1. SrIn2AsP in Pnma: G0W0@r²SCAN hole complexity factor (G0W0) 2.1, G0W0 hole effective mass along the lightest direction 0.07 mₑ, maximum directional hole effective mass (G₀W₀) 0.61 mₑ, assured p-type complexity factor calculated with G0W0 2.1, assured hole density-of-states effective mass (G0W0) 0.27 mₑ
2. Cd$_{2}$GeSiAs$_{4}$ in I$\bar{4}$, #82: G0W0@r²SCAN hole complexity factor (G0W0) 1.0, G0W0 hole effective mass along the lightest direction 0.17 mₑ, maximum directional hole effective mass (G₀W₀) 0.42 mₑ, assured p-type complexity factor calculated with G0W0 1.0, assured hole density-of-states effective mass (G0W0) 0.28 mₑ
3. hafnia in Pmn2$_{1}$, #31: G0W0@r²SCAN hole complexity factor (G0W0) 1.9, G0W0 hole effective mass along the lightest direction 1.74 mₑ, maximum directional hole effective mass (G₀W₀) 12.31 mₑ, assured p-type complexity factor calculated with G0W0 1.7, assured hole density-of-states effective mass (G0W0) 3.34 mₑ
4. chalcopyrite zinc silicon arsenide: G0W0@r²SCAN hole complexity factor (G0W0) 0.9, G0W0 hole effective mass along the lightest direction 0.29 mₑ, maximum directional hole effective mass (G₀W₀) 0.41 mₑ, assured p-type complexity factor calculated with G0W0 0.9, assured hole density-of-states effective mass (G0W0) 0.33 mₑ